Simulation summary

orthorhombic Zr2SrBaO6 [Pmm2]
functional: DFT (PBEsol)
m_e*: 0.57 m0